Computed values

ωB97X-D3(BJ) run on insertion reaction SiCl(CH3)3 + SiHCl → CH3SiHClSiCl(CH3)CH3 in the gas phase finished: Si-C distance (broken bond, in the product) = 3.49 Å, Si-C Mayer bond order (broken bond, in the product) = 0.00, Si-Si distance (new bond in the product) = 2.32 Å, Si-Si Mayer bond order (new bond in the product) = 0.91, Si-C distance (new bond in the product) = 1.86 Å, Si-C Mayer bond order (new bond in the product) = 1.14
ωB97X-D3(BJ) run on transition state of the gas-phase ligand exchange Ni(CH2CHCH2)Cp + SiF4 → NiCpF + SiF3CH2CHCH2, step 1 of 2 on the singlet surface (remark: spin-contaminated) finished: Si-C distance (bond that the reaction forms) = 2.10 Å, Si-C Mayer bond order (bond that the reaction forms) = 0.68
ωB97X-D3(BJ) run on the reactant complex of the gas-phase silylation Ta(CH3)3Cl2 + Si2H6 → Ta(SiH3)(CH3)2Cl2 + SiH3CH3, singlet finished: Si-C distance (bond that the reaction forms) = 4.00 Å, Si-C Mayer bond order (bond that the reaction forms) = 0.00
B3LYP-D4/C-PCM run on second transition state in the aqueous cleavage of the Si-C bond of SiF3-CH3 (a cluster model of a low-k organosilicate) by water, 6 further explicit waters, in pure water, associative path; at this point: 2 H transfers finished: Si-C distance (bond to the leaving group) = 1.859 Å, magnitude of the imaginary frequency = 559 cm-1
B3LYP-D4/C-PCM run on TS2 of the HF-mediated Si-C bond breaking in aqueous Si(OH)3-CH3, a low-k organosilicate glass cluster, 2 further explicit waters, etchant at 1 mol/L, associative path; at this point: Si-C breaks and H transfer finished: Si-C distance (bond to the leaving group) = 2.130 Å, magnitude of the imaginary frequency = 1325 cm-1
B3LYP-D4/C-PCM run on the third transition state in the aqueous cleavage of the Si-C bond of SiF3-CH2NH2 (a cluster model of a low-k film, as made or after a plasma) by HF2⁻, 3 further explicit waters, etchant at 1 mol/L, associative path; at this point: Si-C breaks and 3 H transfers finished: Si-C distance (bond to the leaving group) = 2.851 Å, magnitude of the imaginary frequency = 871 cm-1
B3LYP-D4/C-PCM run on first transition state in the aqueous oxidation of the Si-C bond of Si(OH)2F-CH3 (a cluster model of a low-k organosilicate) by peracetic acid, 3 further explicit waters, etchant at 1 mol/L, multistep oxidation; at this point: Si-O forms and H transfer finished: Si-C distance (bond to the leaving group) = 1.857 Å, magnitude of the imaginary frequency = 252 cm-1, Si-O distance (forming bond) = 2.082 Å, angle between the forming bond and the bond to the leaving group = 85 degrees
B3LYP-D4/C-PCM run on first transition state in the aqueous cleavage of the Si-C bond of Si(OH)3-CH2Si(OH)3 (a cluster model of SiC or SiCO) by HF, 3 further explicit waters, etchant at 1 mol/L, associative path; at this point: Si-F forms and H transfer finished: Si-C distance (bond to the leaving group) = 1.868 Å, magnitude of the imaginary frequency = 166 cm-1, Si-F distance (forming bond) = 2.117 Å, angle between the forming bond and the bond to the leaving group = 86 degrees
ωB97X-D3(BJ) run on reactant complex of the gas-phase reaction CoCp(CO)2 + Si(OCH3)(OSiH3)3 → Co(CH3O)(CO)2 + Si(OSiH3)3(cyclo[CHCHCHCHCH]), singlet; second reactant: a molecular model of a methoxy group; surface modeled: silica finished: Si-C distance (bond that the reaction forms) = 4.36 Å, Si-C Mayer bond order (bond that the reaction forms) = 0.00
B3LYP-D4/C-PCM run on the first transition state in the aqueous oxidation of the Si-C bond of Si(OH)F2-CH3 (a cluster model of a low-k organosilicate) by H2O2 with F⁻, 3 further explicit waters, etchant at 1 mol/L, its parts already together, multistep oxidation; at this point: Si-O forms and H transfer finished: Si-C distance (bond to the leaving group) = 1.856 Å, magnitude of the imaginary frequency = 62 cm-1, Si-O distance (forming bond) = 2.081 Å, angle between the forming bond and the bond to the leaving group = 84 degrees
ωB97X-D3(BJ) run on an intermediate of the gas-phase reaction Ru(cyclo[CHCHCHCHN])(EtCp) + Si(CH3)(OSiH3)3 → Ru(cyclo[CHCHCHCHN])(CH3) + Si(OSiH3)3(cyclo[C(CH2CH3)CHCHCHCH]), singlet, whose only reacting bonds are the old Ru-C and the new Ru-C; second reactant: a molecular model of a methyl; surface modeled: a low-k organosilicate finished: Si-C distance (bond that the reaction forms) = 3.44 Å, Si-C Mayer bond order (bond that the reaction forms) = 0.00
B3LYP-D4/C-PCM run on intermediate in the aqueous cleavage of the Si-C bond of Si(OH)3-CH3 (a cluster model of a low-k organosilicate) by HF2⁻, no further explicit waters, etchant at 1 mol/L, associative path; at this point: adduct finished: Si-C distance (bond to the leaving group) = 1.875 Å, Si-F distance (new bond) = 1.774 Å, angle between the new bond and the bond to the leaving group = 91 degrees